Task: estimate the DFT-HSE06 result for Nb2TaTiN4 (P4mm).
Answer: electronic DOS in a window of about ±0.4 eV centered on the Fermi energy 0.354 states/eV per atom

Q: What does DFT-r2SCAN give for a neutral vacant Sn site in anatase-type SnO2 (30-atom cell)?
A: The mean radial displacement of the defect's first coordination shell (positive outward) is 0.203 Å and the largest host-atom relaxation distance is 0.536 Å.

Task: estimate the HISS result for Cd substituting for In in HInO2 (P2_13) (1 in 8).
Answer: calculated largest gap near EF 3.583 eV, calculated electronic gap between occupied and empty levels 0.000 eV, M_tot per cell 1 μB and max. atomic spin moment ms 0.195 μB
In the lab, undoped HInO2 (phase not stated) shows a band gap of 3.7 eV.

Task: estimate the DFT-r2SCAN result for ZnRuHf2 (P4/mmm).
Answer: electronic DOS in a window of about ±0.4 eV centered on the Fermi energy 0.395 states/eV per atom

Q: What does DFT-r2SCAN give for a (010)-oriented HfBaSe3 surface (Cmcm) (10.7 Å film)?
A: The E_vac − E_VBM is 4.60 eV.

Task: estimate the r2SCAN+D3(BJ)-ATM result for a (010)-oriented LiCNS surface (Pnma) (9.1 Å film).
Answer: E_surf 0.24 J/m²

Q: What does DFT-HSE06 give for a (10-10)-oriented In5Sr surface (P6/mmm) (4.5 Å film) (remark: doubtful)?
A: The electronic DOS in a window of about ±0.2 eV centered on the Fermi energy is 0.499 states/eV per atom.

Q: What does DFT-PBEsol give for a (110)-oriented Zn4Ag4Au surface (I4/mmm) (6.2 Å film)?
A: The E_surf is 1.12 J/m².

Q: What does DFT-PBEsol give for a neutral Y vacancy (site 2 of 3) in SrY3Zn4 (P4/mmm) (32-atom cell)?
A: The electronic DOS in a window of about ±0.4 eV centered on the Fermi energy is 0.802 states/eV per atom.

Task: estimate the DFT-HSE06 result for the (010) surface of PdAu6In2 (C2/m) (6.2 Å film).
Answer: electronic DOS in a window of about ±0.2 eV centered on the Fermi energy 0.219 states/eV per atom

Q: What does DFT-PBEsol give for a (001)-oriented RhMg2 surface (Cmcm) (13.4 Å film)?
A: The E_vac − EF is 3.52 eV.

Task: estimate the HSE12 result for NiMg6O8 (Fm-3m).
Answer: V/N 9.5 Å³/atom

Task: estimate the rVV10+U result for P substituting for O (site 1 of 9) in US2O9 (P-1) (1 in 18).
Answer: M_tot per cell 1.001 μB and max. atomic spin moment ms 0.378 μB

Q: What does DFT (LDA) give for a sheet of Mg2Ga2S2Se3 (P-3m1) (1 layer) (remark: doubtful: it includes the strain energy of another functional's geometry)?
A: The formation energy per atom is -0.99 eV atom⁻¹.

Q: What does GAM give for neutral antisite Pd on the Sn sublattice in Sn2InPd8 (Immm) (33-atom cell)?
A: The electronic DOS in a window of about ±0.4 eV centered on the Fermi energy is 0.425 states/eV per atom.

Q: What does DFT-HSE06 give for a (001)-oriented film of AlY (about 11 Å thick)?
A: The electronic DOS in a window of about ±0.2 eV centered on the Fermi energy is 0.620 states/eV per atom.

Q: What does DFT (LDA) give for RuLaCa2O6 (R-3)?
A: The max. atomic spin moment ms is 1.917 μB.

Q: What does r2SCAN0 give for Sr3Ga3Ge2NbO14 (P321)?
A: The calculated largest gap near EF is 6.330 eV and the calculated electronic gap between occupied and empty levels is 6.330 eV.

Q: What does DFT-HSE06 give for the (010) surface of Hf3NbCN2 (Imm2) (11.3 Å film) (remark: doubtful: it includes the strain energy of another functional's geometry)?
A: The E_surf is 1.55 J/m².

Q: What does DFT-r2SCAN give for Ag substituting for Se (site 2 of 3) in HfSe3 (P2_1/m) (1 in 24) (remark: doubtful: it includes the strain energy of another functional's geometry)?
A: The substitutional energy is 0.52 eV.

Q: What does DFT-r2SCAN give for the (100) surface of HfTaNb (I4mm) (5.0 Å film) (remark: doubtful)?
A: The electronic DOS in a window of about ±0.2 eV centered on the Fermi energy is 0.974 states/eV per atom.

Q: What does HSE12s give for a (11-20)-oriented ScLaSe2 surface (R-3m) (4.0 Å film) (remark: doubtful: it includes the strain energy of another functional's geometry)?
A: The E_surf is 0.81 J/m².

Q: What does DFT-HSE06 give for neutral antisite Zn on the Sn sublattice in SnZn5La2 (P2_1/m) (32-atom cell, from the pure elements) (remark: doubtful: it includes the strain energy of another functional's geometry)?
A: The formation energy E_f is 1.35 eV.

Q: What does TASK give for Au substituting for Si in alpha-cristobalite SiO2 (P4_12_12) (25% Au)?
A: The calculated electronic gap between occupied and empty levels is 0.000 eV.